First-principles data

Task: estimate the GGA-PBEsol result for MnFe₂Pd₄Ni₅ (Pmm2) (+1.2% biaxial strain in the (100) plane).
Answer: average DOS within approximately ±0.4 eV of the Fermi level 0.781 states/eV per atom, spin polarization around the Fermi energy -43.60 %, highest spin magnetic moment among all atomic sites 3.682 Bohr magnetons, energy relative to the unstrained structure 2.748 meV per atom and average of the two in-plane principal stresses (tension taken as positive) 2.880 GPa

Task: estimate the GGA-PBEsol result for Cd₄CuGaO₆ (P2/m) (at 4.5 GPa).
Answer: average DOS within approximately ±0.4 eV of the Fermi level 0.175 states/eV per atom

Q: What does WC give for Ag₅In₃Sb₄ (Pmm2)?
A: The average DOS within approximately ±0.4 eV of the Fermi level is 0.380 states/eV per atom.

Q: What does GGA-PBE give for Cr₃O (P-31c) (-1.2% uniaxial strain along [0001])?
A: The average DOS within approximately ±0.4 eV of the Fermi level is 1.110 states/eV per atom.

Q: What does revPBE give for Co₂Ni₂SiGe (Pm) (+1.5% uniaxial strain along [001])?
A: The average DOS within approximately ±0.4 eV of the Fermi level is 0.752 states/eV per atom.

Q: What does PBEsol+D3(BJ) give for AgInPBr (P2/m) (at 6 GPa)?
A: The average DOS within approximately ±0.4 eV of the Fermi level is 0.268 states/eV per atom.

Q: What does r²SCAN give for Ga₆SbBi₅ (Pmm2) (+2.4% uniaxial strain along [100], other dimensions held)?
A: The average DOS within approximately ±0.4 eV of the Fermi level is 0.081 states/eV per atom, the energy relative to the unstrained structure is 4.108 meV per atom and the uniaxial tensile stress (negative in compression) is 1.809 GPa.

Q: What does GGA-PBE give for Pd3Rh3SbBi5 (Cm)?
A: The average DOS within approximately ±0.4 eV of the Fermi level is 0.587 states/eV per atom.

Q: What does vdW-DF-C09 give for Ge2V2Te5 (P-3m1) (P-3m1 order with 43% unlike pairs) (remark: doubtful)?
A: The average DOS within approximately ±0.4 eV of the Fermi level is 0.673 states/eV per atom and the spin polarization around the Fermi energy is 86.59 %.

Task: estimate the GGA-PBEsol result for PdCu₇In₄ (P-3m1) (+1% uniaxial strain along [11-20]).
Answer: average DOS within approximately ±0.4 eV of the Fermi level 0.233 states/eV per atom, energy relative to the unstrained structure 0.213 meV per atom and uniaxial tensile stress (negative in compression) 0.616 GPa

Q: What does GGA-PBE give for Ge₅Si₆C₅ (Cm) (at 8 GPa)?
A: The average DOS within approximately ±0.4 eV of the Fermi level is 0.144 states/eV per atom.

Q: What does MS2 give for Sn₃Si₃C₄Ge₂ (P3m1) (remark: doubtful: the average over energy may be far from the value at the Fermi level itself, and can even change the other way)?
A: The average DOS within approximately ±0.4 eV of the Fermi level is 0.140 states/eV per atom.

Q: What does WC give for ZrTi₃Nb₂N₆ (P4/mmm)?
A: The average DOS within approximately ±0.4 eV of the Fermi level is 0.443 states/eV per atom.

Q: What does r²SCAN give for HfTa₂Nb₄N₇ (Cm) (+1% biaxial strain in the (001) plane)?
A: The average DOS within approximately ±0.4 eV of the Fermi level is 0.339 states/eV per atom, the energy relative to the unstrained structure is 3.118 meV per atom and the average of the two in-plane principal stresses (tension taken as positive) is 4.606 GPa.

Task: estimate the MS2 result for Ti₄Nb₂CN₅ (P-3m1).
Answer: average DOS within approximately ±0.4 eV of the Fermi level 0.341 states/eV per atom

Task: estimate the GGA-PBE result for GaAlNAs (P3m1) (+2% biaxial strain in the (0001) plane, other dimensions held).
Answer: average DOS within approximately ±0.4 eV of the Fermi level 0.104 states/eV per atom, energy relative to the unstrained structure 8.022 meV per atom and average of the two in-plane principal stresses (tension taken as positive) 3.664 GPa

Task: estimate the GGA-PBEsol result for Ta3C2Si (P63/mmc) (-1% biaxial strain in the (0001) plane).
Answer: average DOS within approximately ±0.4 eV of the Fermi level 0.418 states/eV per atom, energy relative to the unstrained structure 2.028 meV per atom and average of the two in-plane principal stresses (tension taken as positive) -2.896 GPa

Q: What does r²SCAN give for Si₈C₅Ge₃ (Cm) (-2.4% uniaxial strain along [001])?
A: The average DOS within approximately ±0.4 eV of the Fermi level is 0.072 states/eV per atom, the energy relative to the unstrained structure is 6.336 meV per atom and the uniaxial tensile stress (negative in compression) is -6.375 GPa.

Task: estimate the WC result for TaVS5 (P2/m).
Answer: average DOS within approximately ±0.4 eV of the Fermi level 0.411 states/eV per atom

Q: What does GGA-PBEsol give for HfCoPt₆ (P4/mmm)?
A: The average DOS within approximately ±0.4 eV of the Fermi level is 1.018 states/eV per atom and the highest spin magnetic moment among all atomic sites is 2.175 Bohr magnetons.

Q: What does GGA-PBE give for C14 NbFe₂ (+1.5% shear strain between [0001] and [1-100])?
A: The average DOS within approximately ±0.4 eV of the Fermi level is 1.365 states/eV per atom, the spin polarization around the Fermi energy is -5.48 %, the highest spin magnetic moment among all atomic sites is 1.398 Bohr magnetons, the energy relative to the unstrained structure is 0.701 meV per atom and the σ_shear is 1.155 GPa.

Task: estimate the WC result for Hf₃Ti₂MoN₆ (Pm).
Answer: average DOS within approximately ±0.4 eV of the Fermi level 0.370 states/eV per atom

Task: estimate the WC result for ZrMn₆Al₃As₃ (P-6m2).
Answer: average DOS within approximately ±0.4 eV of the Fermi level 0.668 states/eV per atom, spin polarization around the Fermi energy 15.17 % and highest spin magnetic moment among all atomic sites 1.950 Bohr magnetons

Q: What does rev-vdW-DF2 give for NbMo₃S₇Se (P3m1) (-1% biaxial strain in the (0001) plane)?
A: The average DOS within approximately ±0.4 eV of the Fermi level is 0.189 states/eV per atom.